DFT results

* Mn2P2O7 (space group P2_1/c, monoclinic): HSE06 calculated least direct gap 5.14 eV
* PbGaNbO5 (space group C2/c): HSE06 calculated least direct gap 3.42 eV, calculated band gap with spin-orbit coupling 3.39 eV, calculated least direct gap with spin-orbit coupling 3.39 eV